DFT results

ferroelectric Pca21-phase HfO2 with uncompensated V_O (3.12% of O sites) (clamped to the polar phase's (001) plane at +2% biaxial strain, in its own lowest orientation, Hf32O62 cell) was studied in PBEsol (remark: not checked against measurements), where its energy referenced to the polar Pca21 film equals -7.5 meV per formula unit.
tetragonal (P42/nmc) ZrO2 (clamped to the polar phase's (101) plane at +2% biaxial strain, in its own lowest orientation) was studied in r²SCAN (remark: the same calculation in r2SCAN+rVV10 missed its lab check), where its energy referenced to the polar Pca21 film equals 18.6 meV per formula unit.
Within r2SCAN+rVV10, antipolar o-Hf0.5Zr0.5O2 (Pbca) with Sn substituted at 6.25% of the cation sites (clamped to the polar phase's (001) plane at +2% biaxial strain, in its own lowest orientation, one quasi-random Hf15Zr15Sn2O64 cell) (remark: not checked against measurements) is found to have an energy referenced to the polar Pca21 film of -16.4 meV per formula unit.
Within PBEsol, P21/c Hf0.5Zr0.5O2 with 12.5% of the cations replaced by La, charge-balanced by O vacancies at 3.12% site concentration (clamped to the polar phase's (001) plane at 0% biaxial strain, in its own lowest orientation, one quasi-random Hf14Zr14La4O62 cell) (remark: not checked against measurements) is found to have an energy referenced to the polar Pca21 film of -7.1 meV per formula unit.
polar orthorhombic (Pca21) Hf0.5Zr0.5O2 with Sr on 3.12% of the cation sites and compensating vacancies on 1.56% of the O sites (clamped to the polar phase's (111) plane at 0% biaxial strain, in its own lowest orientation, one quasi-random Zr16Hf15SrO63 cell) was studied in LDA (remark: not checked against measurements), where its energy referenced to the polar Pca21 film equals 0.0 meV per formula unit.
Within r²SCAN, P21/c Hf0.5Zr0.5O2 with 12.5% of the cations replaced by Gd, charge-balanced by O vacancies at 3.12% site concentration (clamped to the polar phase's (001) plane at 0% biaxial strain, in its own lowest orientation, one quasi-random Hf14Zr14Gd4O62 cell) (remark: not checked against measurements) is found to have an energy referenced to the polar Pca21 film of -18.5 meV per formula unit.
Within r²SCAN, monoclinic (P21/c) HfO2 with La on 6.25% of the cation sites and compensating vacancies on 1.56% of the O sites (clamped to the polar phase's (111) plane at +1% biaxial strain, in its own lowest orientation, one quasi-random Hf30La2O63 cell) (remark: not checked against measurements) is found to have an energy referenced to the polar Pca21 film of 30.1 meV per formula unit.
Within HSE06 on r2SCAN+rVV10 geometries, polar orthorhombic (Pca21) HfO2 with Gd on 6.25% of the cation sites and compensating vacancies on 1.56% of the O sites (clamped to the polar phase's (001) plane at -3% biaxial strain, in its own lowest orientation, one quasi-random Hf30Gd2O63 cell) (remark: not checked against measurements) is found to have an energy referenced to the polar Pca21 film of -71.7 meV per formula unit.
the tetragonal (P42/nmc) phase of ZrO2 doped with La on 6.25% of cation sites, with 1.56% of the O sites vacant for charge compensation (clamped to the polar phase's (111) plane at -3% biaxial strain, in its own lowest orientation, one quasi-random Zr30La2O63 cell) was studied in HSE06 on r2SCAN+rVV10 geometries (remark: the same calculation in r2SCAN+rVV10 missed its lab check; the tetragonal cell is distorted, and is tetragonal only on average), where its energy referenced to the polar Pca21 film equals -65.2 meV per formula unit.
orthorhombic antipolar HfO2 (space group No. 61, Pbca) containing gadolinium on 12.5% of its cation sites and charge-balancing oxygen vacancies on 3.12% of its O sites (clamped to the polar phase's (111) plane at -2% biaxial strain, in its own lowest orientation, one quasi-random Hf28Gd4O62 cell) was studied in LDA (remark: not checked against measurements), where its energy referenced to the polar Pca21 film equals 3.4 meV per formula unit.
Within r²SCAN, antipolar o-ZrO2 (Pbca) with Ti substituted at 12.5% of the cation sites (clamped to the polar phase's (001) plane at 0% biaxial strain, in its own lowest orientation, one quasi-random Zr28Ti4O64 cell) (remark: not checked against measurements) is found to have an energy referenced to the polar Pca21 film of 7.1 meV per formula unit.
the tetragonal (P42/nmc) phase of HfO2 doped with Be on 3.12% of cation sites, with 1.56% of the O sites vacant for charge compensation (clamped to the polar phase's (111) plane at -2% biaxial strain, in its own lowest orientation, one quasi-random Hf31BeO63 cell) was studied in r²SCAN (remark: the same calculation in r2SCAN+rVV10 missed its lab check; the tetragonal cell is distorted, and is tetragonal only on average), where its energy referenced to the polar Pca21 film equals 0.9 meV per formula unit.
tetragonal (P42/nmc) Hf0.5Zr0.5O2 with La on 6.25% of the cation sites and Ta on 6.25% of the cation sites (clamped to the polar phase's (001) plane at +2% biaxial strain, in its own lowest orientation, one quasi-random Hf14Zr14La2Ta2O64 cell) was studied in LDA (remark: the same calculation in r2SCAN+rVV10 missed its lab check; the tetragonal cell is distorted, and is tetragonal only on average), where its energy referenced to the polar Pca21 film equals -17.1 meV per formula unit.
Within PBEsol, lanthanum and tantalum co-doped ZrO2, monoclinic P21/c polymorph, 6.25% and 6.25% of cation sites respectively (clamped to the polar phase's (001) plane at -2% biaxial strain, in its own lowest orientation, one quasi-random Zr28La2Ta2O64 cell) (remark: not checked against measurements) is found to have an energy referenced to the polar Pca21 film of -22.3 meV per formula unit.
ZrO2 with the monoclinic P21/c structure and 12.5% cationic substitution by Ce (clamped to the polar phase's (001) plane at 0% biaxial strain, in its own lowest orientation, one quasi-random Zr28Ce4O64 cell) was studied in LDA (remark: not checked against measurements), where its energy referenced to the polar Pca21 film equals -6.4 meV per formula unit.
the tetragonal (P42/nmc) phase of Hf0.5Zr0.5O2 doped with Ba on 3.12% of cation sites, with 1.56% of the O sites vacant for charge compensation (clamped to the polar phase's (111) plane at -1% biaxial strain, in its own lowest orientation, one quasi-random Zr16Hf15BaO63 cell) was studied in r²SCAN (remark: the same calculation in r2SCAN+rVV10 missed its lab check; the tetragonal cell is distorted, and is tetragonal only on average), where its energy referenced to the polar Pca21 film equals 35.0 meV per formula unit.